{"formula": "tetragonal ordered Ta1.5Nb0.5S5", "sg": "P4mm", "xc": "MACE-MPA-0 (machine-learned potential)", "lowest optical phonon at the zone centre (negative if imaginary) [cm⁻¹]": -94.44}
{"formula": "Al2PAs", "sg": "R3m", "case": "+1% biaxial strain in the (0001) plane", "xc": "DFT (PBEsol)", "lowest optical phonon at the zone centre (negative if imaginary) [cm⁻¹]": 86.30, "mean electronic relative permittivity": 8.960}
{"formula": "wurtzite InSb", "sg": "P63mc", "case": "-0.5% biaxial strain in the (0001) plane", "xc": "DFT (PBEsol)", "lowest optical phonon at the zone centre (negative if imaginary) [cm⁻¹]": 28.55}
{"formula": "tetragonal Al4 La1", "sg": "I4/mmm", "xc": "RPBE", "lowest optical phonon at the zone centre (negative if imaginary) [cm⁻¹]": 105.1}
{"formula": "FeB2", "sg": "Pnma", "case": "-2% biaxial strain in the (010) plane", "xc": "DFT (r2SCAN)", "lowest optical phonon at the zone centre (negative if imaginary) [cm⁻¹]": 255.0}
{"formula": "monoclinic Ag1 In1", "sg": "C2/m", "case": "ε_biax = -3.6% in the (001) plane", "xc": "DFT (PBEsol)", "lowest optical phonon at the zone centre (negative if imaginary) [cm⁻¹]": 61.27}
{"formula": "trigonal Ge1 Pb2 Te3", "sg": "P3m1", "xc": "MACE-MPA-0 (machine-learned potential)", "remark": "doubtful", "lowest optical phonon at the zone centre (negative if imaginary) [cm⁻¹]": -71.54}
{"formula": "S2 Ta1", "case": "two-dimensional (2D) nanosheet", "xc": "DFT (PBE)", "lowest optical phonon at the zone centre (negative if imaginary) [cm⁻¹]": 216.4}
{"formula": "trigonal Co1 Cu1", "sg": "P-3m1", "xc": "MACE-MPA-0 (machine-learned potential)", "lowest optical phonon at the zone centre (negative if imaginary) [cm⁻¹]": 83.69}
{"formula": "Au4AsF", "sg": "P-43m", "xc": "PET-MAD-S 1.6 (machine-learned potential)", "lowest optical phonon at the zone centre (negative if imaginary) [cm⁻¹]": -26.15}
{"formula": "trigonal ordered Cd0.5Zn0.5S", "sg": "P3m1", "xc": "DFT (PBEsol)", "lowest optical phonon at the zone centre (negative if imaginary) [cm⁻¹]": 52.05}
{"formula": "orthorhombic La1 Pt4 Si4 Y1", "sg": "Cmmm", "xc": "PET-OMAD-S (machine-learned potential)", "lowest optical phonon at the zone centre (negative if imaginary) [cm⁻¹]": 49.61}
{"formula": "orthorhombic Mg3 S1 Se2", "sg": "Imm2", "xc": "DFT (PBE)", "lowest optical phonon at the zone centre (negative if imaginary) [cm⁻¹]": 73.69, "mean electronic relative permittivity": 4.451, "long-wavelength refractive index (mean over directions)": 2.110}
{"formula": "Be", "sg": "P63/mmc", "xc": "optB86b-vdW", "lowest optical phonon at the zone centre (negative if imaginary) [cm⁻¹]": 463.4}
{"formula": "cubic Al1 Fe2 Ta1", "sg": "Fm-3m", "case": "with the lattice vectors of CrFe2Al", "xc": "DFT (PBEsol)", "lowest optical phonon at the zone centre (negative if imaginary) [cm⁻¹]": 271.8}
{"formula": "monoclinic Co1 Ge1 Pd5 Si2", "sg": "Pm", "xc": "MACE-MPA-0 (machine-learned potential)", "lowest optical phonon at the zone centre (negative if imaginary) [cm⁻¹]": 74.89}
{"formula": "trigonal Cd3 S1 Se1 Te1", "sg": "P3m1", "xc": "DFT (PBE)", "lowest optical phonon at the zone centre (negative if imaginary) [cm⁻¹]": 29.99}
{"formula": "Mg2ZrTiO6", "sg": "R3", "xc": "SevenNet-0 (machine-learned potential)", "lowest optical phonon at the zone centre (negative if imaginary) [cm⁻¹]": 163.8}
{"formula": "trigonal Cd4 Hg2 S3 Se3", "sg": "P-3m1", "xc": "MACE-MPA-0 (machine-learned potential)", "lowest optical phonon at the zone centre (negative if imaginary) [cm⁻¹]": -112.1}
{"formula": "trigonal ordered AlAs0.5Sb0.5", "sg": "P3m1", "case": "ε_biax = +1% in the (0001) plane", "xc": "DFT (PBEsol)", "lowest optical phonon at the zone centre (negative if imaginary) [cm⁻¹]": 51.95}
{"formula": "trigonal Au1 Bi1 Ni1 Sn1", "sg": "P3m1", "xc": "DFT (PBE)", "lowest optical phonon at the zone centre (negative if imaginary) [cm⁻¹]": 71.33}
{"formula": "rhombohedral GeSe", "xc": "r2SCAN+rVV10", "lowest optical phonon at the zone centre (negative if imaginary) [cm⁻¹]": 106.0}
{"formula": "GaSBr", "sg": "Pmmn", "case": "-1.2% uniaxial strain along [010]", "xc": "PBE+D3(BJ)", "lowest optical phonon at the zone centre (negative if imaginary) [cm⁻¹]": 58.89, "mean electronic relative permittivity": 6.369, "long-wavelength refractive index (mean over directions)": 2.524}
{"formula": "Al2SeS", "sg": "P-6m2", "xc": "SevenNet-0+D3(BJ) (machine-learned potential)", "lowest optical phonon at the zone centre (negative if imaginary) [cm⁻¹]": 19.80}